Computed values

Compound	Space group	Functional	Magnitude of e²qQ/h at the Co site [MHz]	Highest nuclear quadrupole resonance frequency of cobalt [MHz]	Vzz at the Si nucleus [×10²¹ V/m²]	Asymmetry parameter of the electric field gradient at Si
CoNb4Si	No. 124	r2SCAN meta-GGA	20.9	4.47	3.76	0.00